DFT results

tetragonal strontium molybdate, Mg_Mo, substituted fraction x = 1/4 by DFT-PBEsol (remark: doubtful: it relaxed to a cell whose proportions differ from the given one's by over 8%) → total spin magnetic moment of the cell 4 Bohr magnetons, maximum spin magnetic moment on a single atom 0.717 Bohr magnetons
Ni3C (nickel carbide) in R-3c, F_C, substituted fraction x = 1/8 by PBEsol+DMFT → largest local d moment surviving at long times in the paramagnet 0.200 Bohr magnetons, largest instantaneous d-shell magnetic moment 1.054 Bohr magnetons
Pb3Sn2S2Te3 in Cm by DFT-PBEsol → length of lattice vector a 7.550 Å, b 4.361 Å, c 17.93 Å, density 7.421 g/cm^3, average distance from each atom to its closest neighbor 3.014 Å, conventional-cell β 98.06 degrees
WMo3Se6Te2 in Pmm2, Br_Te, substituted fraction x = 1/4 by r²SCAN+D3(BJ) → ΔE_sub 0.4 eV
CaPtSi in Pnma, (010) surface, 6.5 Å film by HSE12 → calculated E_gap 0.0 eV
KAgReCl6 in P312 by r²SCANh → net spin moment 0.3 μ_B/atom
Pt-Ni-Ga compound PtNi2Ga in I-4m2, (100) facet, 5.6 Å thick film by DFT-HSE06 → WF 4.9 eV
LaSc5Zn4 in P4/mmm, (110) surface, 7.0 Å film by DFT-PBEsol → surface energy γ 1.3 J/m2